{"formula": "the aqueous cleavage of the Si-N bond of Si(OH)2F-NHSiH3 (a cluster model of silicon nitride) by OH⁻ with N(CH3)4⁺", "case": "3 further explicit waters, etchant at 1 mol/L, its parts already together, associative path", "xc": "ωB97M-V/C-PCM//B3LYP-D4", "remark": "this method missed its lab check", "Gibbs free energy of the fourth transition state (Si-N bond cleavage) relative to the separated reactants at 25 °C [kJ/mol]": -10.3, "product-complex free energy at 25 °C, referenced to the free reactants [kJ/mol]": -56.4}
{"formula": "Ge–N bond cleavage in GeF₃-NH₂ (a cluster model of an oxidized germanium nitride surface) by OH⁻ in aqueous solution", "case": "3 additional explicit water molecules, 1 M etchant, associative mechanism", "xc": "LC-ωPBE-D3(BJ)/SMD//B3LYP-D4", "remark": "this method missed its lab check", "Gibbs free energy of the fourth transition state (Ge-N bond cleavage) relative to the separated reactants at 25 °C [kJ/mol]": -80.9, "product-complex free energy at 25 °C, referenced to the free reactants [kJ/mol]": -109.9}
{"formula": "Si(NH₂)₃-N(SiH₃)₂ + H₂O₂ (O-O intact) in aqueous solution, Si-N bond cleavage (silicon nitride cluster model)", "case": "3 additional explicit water molecules, 1 M etchant, associative mechanism", "xc": "ωB97M-V/SMD//B3LYP-D4", "remark": "this method missed its lab check; no saddle was found, so a constrained structure stands in for it", "Gibbs free energy of the fourth transition state (Si-N bond cleavage) relative to the separated reactants at 25 °C [kJ/mol]": 58.0}
{"formula": "Al–O bond cleavage in Al(OH)₂(H₂O)-OAl(OH)₂(H₂O) (Al₂O₃ cluster model) by HO₂⁻ in aqueous solution with the anion's O–O bond left intact", "case": "1 M etchant, 3 more waters treated explicitly, bond from the metal to the incoming group forms first", "xc": "LC-ωPBE-D3(BJ)/SMD//B3LYP-D4", "remark": "this method missed its lab check; includes the metal's uptake of water; the metal may hold too few waters; forms with a further bridge, which can be much lower, were left out", "Gibbs free energy of the fourth transition state (Al-O bond cleavage) relative to the separated reactants at 25 °C [kJ/mol]": -11.6, "product-complex free energy at 25 °C, referenced to the free reactants [kJ/mol]": -33.8}